First-principles data

Within optB88-vdW//rev-vdW-DF2, the reaction Rh(CH3C(O)CHC(CH2)O)(cod)* → Rh(cod)* + CH3C(O)CHC(CH2)O* on Rh(111) (cod: 1,5-cyclooctadiene) (remark: the same calculation in rev-vdW-DF2 missed its lab check) is found to have an ETS − EIS, with the adsorbed reactant as initial state of 0.32 eV.
Within optB88-vdW//rev-vdW-DF2, the H-elimination step cyclo[CH(CH2CH3)CH2CH2CH2CH2]* → cyclo[C(CH2CH3)CH2CH2CH2CH2]* + H* on a CoAl(110) slab with Al/Co termination (remark: the same calculation in rev-vdW-DF2 missed its lab check) is found to have an ETS − EIS, with the adsorbed reactant as initial state of 1.08 eV and a transition-state energy referenced to the vapor-phase reactant of 0.28 eV.
CHCHN* dissociation to CCHN* + H* on the NiAl(110) surface exposing both Al and Ni was studied in r²SCAN+rVV10//rev-vdW-DF2 (remark: the same calculation in rev-vdW-DF2 missed its lab check), where its ETS − EIS, with the adsorbed reactant as initial state equals 1.01 eV.
Within rev-vdW-DF2, the reaction OH* → H* + O* on Si-terminated tetragonal MoSi2(112) precovered with 14.5 O per nm² (1.24 nm² of surface per periodic cell) (remark: this method missed its lab check on clean surfaces' barriers; the surface itself rearranges; the layer rearranges into a lower form than its reference; the layer has a lower arrangement that the search missed; counts from the reactant's rearranged layer; the top may be too high, as its layer is in a higher form than the reactant's; may include a further rebuilding of the surface) is found to have an ETS − EIS, with the adsorbed reactant as initial state of 1.15 eV.
Within rev-vdW-DF2, SiCl2I2* dissociation to SiCl2I* + I* over the Ru/Si-terminated CsCl-type RuSi(110) slab (remark: this method missed its lab check; it probably has a faster way to split) is found to have an ETS − EIS, with the adsorbed reactant as initial state of 0.13 eV and a transition-state energy referenced to the vapor-phase reactant of -0.96 eV.
Within RPBE//rev-vdW-DF2, the elementary step CH3CHC(O)CHCHCCH* + * → CH2CHC(O)CHCHCCH* + H* on Mo(110) is found to have an ETS − EIS, with the adsorbed reactant as initial state of 0.46 eV.
Within optB88-vdW//rev-vdW-DF2, CH3Cl(ads) → CH3(ads) + Cl(ads) on Si-terminated Mo3Si(110) (remark: the same calculation in rev-vdW-DF2 missed its lab check) is found to have an ETS − EIS, with the adsorbed reactant as initial state of 0.90 eV and a transition-state energy referenced to the vapor-phase reactant of 0.35 eV.
the reaction AlClF2* → AlF2* + Cl* on Al/Ir-terminated IrAl(110) was studied in rev-vdW-DF2 (remark: this method missed its lab check; an earlier saddle may be higher), where its ETS − EIS, with the adsorbed reactant as initial state equals 0.37 eV and its transition-state energy referenced to the vapor-phase reactant equals -1.83 eV.
Within RPBE//rev-vdW-DF2, CHCCHC(a) → 2 CHC(a) over Ru(10-15) is found to have an ETS − EIS, with the adsorbed reactant as initial state of 1.14 eV.
Within optB88-vdW//rev-vdW-DF2, the reaction SiH3CH2CHCH2(a) → SiH2CH2CHCH2(a) + H(a) on PtSi(011), Si termination, b < a < c axis convention (remark: the same calculation in rev-vdW-DF2 missed its lab check; the saddle has no imaginary mode on a rigid slab; the barrier may be too low, as DFT didn't follow the whole path) is found to have an ETS − EIS, with the adsorbed reactant as initial state of 0.46 eV and a transition-state energy referenced to the vapor-phase reactant of -1.26 eV.
the elementary step Ti(HCl)(NH)Cl3* → Ti(NH)Cl3* + HCl* on TiN(100) with mixed N/Ti termination was studied in rev-vdW-DF2 (remark: this method missed its lab check; freeing the products takes more than this barrier; only an estimate, as no saddle converged; a reactant or product has no intact minimum), where its ETS − EIS, with the adsorbed reactant as initial state equals 0.14 eV.
the reaction Al(CH3CH(CH2)CH3)2(dmap)* → Al(CH3CH(CH2)CH3)(dmap)* + CH3CH(CH2)CH3* on Al-terminated θ-CuAl2(001) (dmap: 1-dimethylamino-2-propoxide) was studied in rev-vdW-DF2 (remark: this method missed its lab check), where its ETS − EIS, with the adsorbed reactant as initial state equals 0.86 eV and its transition-state energy referenced to the vapor-phase reactant equals -0.89 eV.
Within rev-vdW-DF2, the elementary step Al(CH3)I2* + * → Al(CH3)I* + I* on Cu(111) (remark: this method missed its lab check) is found to have an ETS − EIS, with the adsorbed reactant as initial state of 0.04 eV and a transition-state energy referenced to the vapor-phase reactant of -2.20 eV.
Within optB88-vdW//rev-vdW-DF2, the reaction MoNI2* → MoI2* + N* on Mo/N-terminated β-Mo2N(001) (remark: the same calculation in rev-vdW-DF2 missed its lab check; only an estimate, as no saddle converged) is found to have an ETS − EIS, with the adsorbed reactant as initial state of 1.14 eV.
Within RPBE//rev-vdW-DF2, the reaction NbH(Cp)* → Nb(Cp)* + H* on Si-terminated NbSi2(10-12) is found to have an ETS − EIS, with the adsorbed reactant as initial state of 0.51 eV.
Within rev-vdW-DF2, *CCCHCO → *CHCC + *CO on the Si-terminated (111) facet of CoSi2 (remark: this method missed its lab check) is found to have an ETS − EIS, with the adsorbed reactant as initial state of 1.04 eV.
the reaction SiH3* → SiH2* + H* on Sc/Si-terminated ScSi(010) (axes c < a < b) was studied in RPBE//rev-vdW-DF2, where its ETS − EIS, with the adsorbed reactant as initial state equals 0.41 eV.
dissociation of adsorbed SiClOC(CH3)(CHC(CH3)(O)) into adsorbed SiOC(CH3)(CHC(CH3)(O)) and an adsorbed Cl atom on the Si-terminated (111) surface of NiSi2 was studied in optB88-vdW//rev-vdW-DF2 (remark: the same calculation in rev-vdW-DF2 missed its lab check), where its ETS − EIS, with the adsorbed reactant as initial state equals 0.67 eV.
the elementary step Al(CH2CHCH2)Cl2* → AlCl2* + CH2CHCH2* on RhAl(110) with mixed Al/Rh termination was studied in r²SCAN+rVV10//rev-vdW-DF2 (remark: the same calculation in rev-vdW-DF2 missed its lab check), where its ETS − EIS, with the adsorbed reactant as initial state equals 0.25 eV and its transition-state energy referenced to the vapor-phase reactant equals -2.61 eV.
Within RPBE//rev-vdW-DF2, the reaction Co(CO)(NO)* → Co(NO)* + CO* on Co(0001) (remark: a ligand is bound by another atom than usual) is found to have an ETS − EIS, with the adsorbed reactant as initial state of 0.17 eV.
Within RPBE//rev-vdW-DF2, SiHF2(ads) → SiHF(ads) + F(ads) on Si-terminated TaSi2(10-12) (remark: the surface itself rearranges) is found to have an ETS − EIS, with the adsorbed reactant as initial state of 0.32 eV.
Within optB88-vdW//rev-vdW-DF2, the reaction TiCp2* → Ti(cyclo[CCHCHCHCH])(Cp)* + H* on Si-terminated C54-TiSi2(111) (remark: the same calculation in rev-vdW-DF2 missed its lab check) is found to have an ETS − EIS, with the adsorbed reactant as initial state of 0.60 eV.
Within r²SCAN+rVV10//rev-vdW-DF2, the reaction SiH2* → SiH* + H* on Si-terminated HfSi(210) (axes b < c < a) (remark: the same calculation in rev-vdW-DF2 missed its lab check) is found to have an ETS − EIS, with the adsorbed reactant as initial state of 0.62 eV.
the reaction CH3CH* → CH3C* + H* on Si-terminated MnP-type RhSi(011) (axes b < a < c) was studied in RPBE//rev-vdW-DF2, where its ETS − EIS, with the adsorbed reactant as initial state equals 1.37 eV.